Calculated properties

compound  space group  theory  electron effective mass [electron masses]
AgHP2O6  C2/c, no. 15  r2SCAN+rVV10  0.91
Rb3Er3PuS8  R-3m, no. 166  r2SCAN+rVV10  9.30
potassium indium double tungstate  P-3m1, no. 164  DFT (r2SCAN)  4.40
C11H16Cl3N5Pd  P-1  r2SCAN+rVV10  2.90